DFT results

HSE06 ΔSCF on r²SCAN+rVV10 geometries run on dried a-SiO₂ with strained, exposed Si atoms and 1.4 free OH groups per nm², Si atom (in C8H11O2Si; bonded to 2 O and C, and to O of the surface) of reacted SiPh(OMe)3 (split into C8H11O2Si (on O) and CH3O (on Si)), coverage 0.69 per nm² (remark: its lab check passed, but had no case like this; one small patch, and a learned potential made the glass; the surface is metastable, as it has a lower form; other products may be lower) finished: Si 2p3/2 XPS binding energy referred to the vacuum level of the surface before adsorption and calibrated to a single measured peak = 106.81 eV, silicon 2p3/2 core-electron binding energy shift (ΔCEBE) from the same level in the substrate = -2.05 eV
r²SCAN on HSE06 geometries run on gallium mononitride (GaN), Cr dopant on a Ga site (CrGa), charge +1, spin 1, about C3v symmetry, nucleus: Ga with 4 N at 1.93 to 1.99 Å, 3.2 Å from the atom with the most spin, mean of 6 alike finished: ⁶⁹Ga quadrupolar coupling constant CQ = 14.5 MHz, spin density integrated over the atom's Voronoi cell = 0.008 electrons